Sr2GeS8O28 [P21/c] / r²SCAN / atomic volume: 14.4 A^3/atom
YCuSn3 [Pbcm] / r²SCAN / Y 4d electron count per atom (filled states): 2.3 / band center ε_4d − EF of occupied Y states: -2.11 eV / Cu 3d electron count per atom (filled states): 9.7 / band center ε_3d − EF of occupied Cu states: -3.51 eV / Sn 5s electron count per atom (filled states): 1.5 / band center ε_5s − EF of occupied Sn states: -7.10 eV
Y2Al [Pnma] / r²SCAN / calculated E_gap: 0.00 eV
Na5TbW4O16 [I41/a] / r²SCAN / electron density-of-states effective mass: 4.3 m₀ / 300 K effective density of conduction-band states NC: 2.2e+20 cm^-3 / gap to the next-higher conduction band: 0.02 eV / effective mass (holes): 13 m₀ / DOS effective mass m*_DOS (holes): 13 m₀ / Nv at 300 K: 1.2e+21 cm^-3
SrIrZn3 [P4/nmm] / r²SCAN / Ir 5d electron count per atom (filled states): 8.7 / band center ε_5d − EF of occupied Ir states: -2.33 eV / Zn 3d electron count per atom (filled states): 10 / band center ε_3d − EF of occupied Zn states: -7.12 eV
La6Ir3P [P21/m] / r²SCAN / La 5d electron count per atom (filled states): 2.1 / band center ε_5d − EF of occupied La states: -2.38 eV / La 4f electron count per atom (filled states): 0.2 / band center ε_4f − EF of occupied La states: -2.26 eV / Ir 5d electron count per atom (filled states): 8.0 / band center ε_5d − EF of occupied Ir states: -2.71 eV
Rb3CuHg2Cl9 [C2/m] / r²SCAN+U+rVV10 / Cl 3p electron count per atom (filled states): 5.6 / occupied Cl 3p band center relative to the valence band maximum: -2.03 eV
AgNi4S8 [F-43m] / HSE06 / calculated energy gap for one spin direction: 1.11 eV
AgFeF5 [C2/c] / r²SCAN+U / pressure derivative of the band gap: 41.0 meV/GPa / calculated volumetric deformation potential of the energy gap: -1.12 eV / calculated volume deformation potential of the minimum direct band gap: 0.01 eV / volume dependence of the magnetic moment, ∂ln m/∂ln V: 0.02 / bulk modulus of elasticity: 27.2 GPa
W5Mo [Cmmm] / r²SCAN / heat of formation: 0.01 eV atom⁻¹
Ca2Rh3Ga [R-3m] / r²SCAN (remark: metallic, and in good metals electrons carry most of the heat) / Pugh's ductility index (B/G): 2.46 / vl: 5.05 km/s / transverse sound velocity: 2.59 km/s / average elastic wave velocity vm: 2.90 km/s / TD: 332 K / theoretical minimum κL: 0.84 W/m-K
LiTlS [P4/nmm] / r²SCAN+rVV10 / heat of formation: -0.93 eV atom⁻¹